Q: What does r2SCAN+rVV10 give for PdSO4 (space group Cc)?
A: The electrons per atom (filled shells, Pd 4d) is 8.5, the band centre from the valence band top (filled shells, Pd 4d) is -1.36 eV, the electrons per atom (filled shells, S 3p) is 1.2, the band centre from the valence band top (filled shells, S 3p) is -7.61 eV, the electrons per atom (filled shells, O 2p) is 4.8 and the band centre from the valence band top (filled shells, O 2p) is -4.50 eV.

Q: What does r2SCAN+U give for MnCoSeO6 (space group C2/c)?
A: The elastic constant (C46) is -19.3 GPa.

Task: estimate the DFT (r2SCAN) result for YRuAl intermetallic (space group Pbcm).
Answer: volume 19.5 Å³ per atom

Q: What does r2SCAN+rVV10 give for cesium zinc iodide (Cs2ZnI4) (space group Pnma)?
A: The shear modulus is 4.7 GPa, the Young's modulus is 12.5 GPa, the Poisson ratio is 0.33, the density is 4.41 g/cm³, the hydrostatic bulk modulus is 12.1 GPa and the universal anisotropy index is 0.44.

Q: What does DFT (r2SCAN) give for LiPd intermetallic (space group P-6m2)?
A: The plasma frequency is 6.30 eV, the rms Fermi velocity is 8.94 ×10⁵ m/s, the resistivity times mean free path is 11.8 ×10⁻¹⁶ Ω m², the lowest plasma frequency is 3.50 eV, the highest plasma frequency is 7.31 eV and the resistivity times mean free path along best axis is 8.91 ×10⁻¹⁶ Ω m².

Q: What does DFT (r2SCAN) give for Ta3W4 intermetallic (space group I4/mmm)?
A: The reflectance (450 nm) is 51 %, the reflectance (550 nm) is 54 %, the reflectance (633 nm) is 56 % and the reflectance (650 nm) is 57 %.

Q: What does DFT (r2SCAN) give for ZnSnP4O12 (space group C2/c)?
A: The electron mass (at 5° from c) is 0.84 m_e, the electron mass (at 5° from the normal to the bc plane) is 1.4 m_e and the electron mass (along b) is 9.2 m_e.

Q: What does DFT (r2SCAN) give for ytterbium rhodium hydride (Yb3Rh2H12) (space group P-3m1)?
A: The formation energy is -0.57 eV per atom.

Task: estimate the DFT (r2SCAN) result for copper vanadium sulfide (Cu3V4S8) (space group Cm).
Answer: mean Bader basin volume (Cu) 13.3 Å³, mean Bader basin volume (V) 9.5 Å³ and mean Bader basin volume (S) 22.0 Å³

Q: What does DFT (r2SCAN) give for lanthanum chromium vanadium sulfide (La2CrVS6) (space group P21/c)?
A: The effective density of valence states at 300 K is 6.9e+19 per cm³, the distance to the next valence band of its spin is 0.10 eV and the distance to the valence top of the other spin is 0.44 eV.

Task: estimate the GW (G0W0@r2SCAN) result for RuIn3 intermetallic (space group P42/mnm).
Answer: calculated least direct gap 0.90 eV, quasiparticle weight at valence top 0.76, quasiparticle weight at conduction bottom 0.75, calculated band gap with spin-orbit coupling 0.49 eV and calculated least direct gap with spin-orbit coupling 0.90 eV

Q: What does DFT (r2SCAN) give for copper cadmium aluminum sulfide (CuCdAlS3) (space group Cm)?
A: The shear modulus is 27.6 GPa, the Young's modulus is 73.8 GPa, the Poisson ratio is 0.34, the density is 4.05 g/cm³, the hydrostatic bulk modulus is 75.8 GPa and the universal anisotropy index is 0.99.